Calculated properties

DFT (r2SCAN) run on orthorhombic GeNi(100), thickness t = 8.0 Å finished: computed bandgap = 0.00 eV
PBE0 run on CdGa2S4 (Ama2) finished: computed bandgap = 2.79 eV [experiment: CdGa2S4 (I-4): band gap = 3.58 eV (reflection spectra)]